[DFT (LDA)] Sr2Ba2SeTe3 (Cmmm) (remark: doubtful: it includes the strain energy of another functional's geometry): mixing energy relative to Ba4SeTe3 and Sr4SeTe3 in the Cmmm structure = 16.20 meV per atom